Computed values

We ran r2SCAN with semicore states on an O atom (bonded to 1 In, 1 Ga and 1 Zn at 1.83 to 2.25 Å) in amorphous-phase InGaZnO4 (sample 5, generated by quenching, no defect introduced) (remark: such values missed their lab check; a learned potential made the glass) and found that its ¹⁷O quadrupolar coupling constant C_Q is 5.85 MHz.
When In–O bond cleavage in In(OH)2(H2O)-OIn(OH)2(H2O) (a cluster model of In2O3) by HF together with H3O⁺ in aqueous solution (explicit solvation by 3 extra waters, 1 molar etchant in preassociated form, bond from metal to entering group formed first) is calculated with r2SCAN-D4/SMD//B3LYP-D4 (remark: this method missed its lab check; the change with temperature is unreliable; the metal has fewer neighbors than in many solids, so may react far more easily than its film; the metal may hold too few waters; ωB97M-V's barriers on metals are below measured ones; forms with a further bridge, which can be much lower, were left out), the base-10 logarithm of the per-bond Eyring rate in s⁻¹ at 80 °C and a pre-associated etchant concentration of 1 mol L⁻¹ is 3.3.